Computed values

Fe₃PdNi₆(100) [P2₁/m], 12.6 Å thin film by HSE -> computed energy gap 0.00 eV
Pb₂TiRuO₆ [Pm] by rVV10 (remark: doubtful: the gap is so narrow that the bands may be crossed or inverted) -> computed energy gap 0.14 eV
TaNbCo [Fmmm] by SOGGA -> computed energy gap 0.00 eV
ScZrRuGa(110) [P4mm], 6.9 Å thin film by HSE -> computed energy gap 0.00 eV